DFT results

compound	symmetry	case	theory	remark	result
Y_i in amorphous TiSi	-	relaxed from the largest voids, mean over sites	RPBE on r2SCAN geometries	not checked against measurements; a learned potential made the glass	solution energy (against bulk Y) 0.06 eV
pristine rhodium (111) substrate	-	Cl atom (bonded to 3 Rh of the surface) of the adsorbed product of the step WCl5 → WCl4* + Cl*, coverage 1.01 per nm²	PBEsol ΔSCF on r2SCAN+rVV10 geometries	not checked against measurements; the product may have lower forms	core-level Cl 2p3/2 binding-energy shift (relative to Cl bonded to H in gaseous HCl, after adding the adsorbate-free surface's work function) -3.42 eV
cubic diamond (carbon)	-	$\mathrm{Zn_{i}}$ defect	HSE06	a lower state may be missing; not converged with the cell's size; this method missed its lab check on levels	emission width at 300 K (hole capture at charge -1) 0.37 eV
tungsten disilicide	I4/mmm	$\mathrm{Si_{i}}$ defect	RPBE + transition-state theory with r2SCAN vibrations	the same calculation in r2SCAN missed its lab check on diffusion in compounds	log10 of the defect's own diffusion coefficient in cm²/s at 300 °C (in the basal plane) -5.7
reaction Ru(acac)2(CO)2* → Ru(acac)2(CO)* + CO* on Ru(10-15) precovered with 1.2 acac per nm²	-	1.69 nm² cell, acac: acetylacetonate	harmonic transition-state theory on optB88-vdW//rev-vdW-DF2	the same calculation in rev-vdW-DF2 missed its lab check on clean surfaces' barriers; may be too fast, as any rise to the separated fragments isn't counted	log10 of the forward rate constant in s⁻¹ (200 °C) 9.2; log10 of the forward rate constant in s⁻¹ (300 °C) 10.0; log10 of the forward rate constant in s⁻¹ (400 °C) 10.6
4H-SiC	P63mc	P on Si's site next to vanadium (V, which isn't a vacancy) on Si's site, 4H polytype, charge +1, spin 1/2, on the quasi-cubic site of Si and the quasi-cubic site of Si, about C1 symmetry, nucleus: Si with 4 C at 1.88 to 1.90 Å, 3.13 Å from the atom with the most spin, mean of 2 alike	DD-PBE0 on HSE06 geometries	-	net spin on the atom (in its Voronoi cell) 0.006 electrons
a-InZnO (In:Zn = 1:5)	-	O atom (bonded to 1 In and 2 Zn; 3.25 Å from the defect) at an O vacancy (charge +2; the missing O was bonded to 3 In and 1 Zn; nearest metals In at 2.3 Å, In at 2.4 Å, In at 2.7 Å, Zn at 2.8 Å and Zn at 3.2 Å)	HSE06 on r2SCAN geometries	such values missed their lab check; a learned potential made the glass	quadrupole coupling C_Q of ¹⁷O 4.90 MHz
solution equilibrium [Ga(C$_{2}$H$_{8}$N$_{2}$)$_{2}$(H$_{2}$O)$_{2}$]^3+ + C$_{2}$H$_{8}$N$_{2}$ <=> [Ga(C$_{2}$H$_{8}$N$_{2}$)$_{3}$]^3+ + 2 H$_{2}$O with water as the solvent	-	ligand, in any protonation state: ethylenediamine	r2SCAN-D4/SMD//B3LYP-D4 with 12 explicit outer waters	the same calculation in ωB97M-V/SMD missed its lab check; the method's mean absolute error on like measurements is 2.9 log units; a structure keeps a stray imaginary mode	log10 of the binding constant at 25 °C 6.4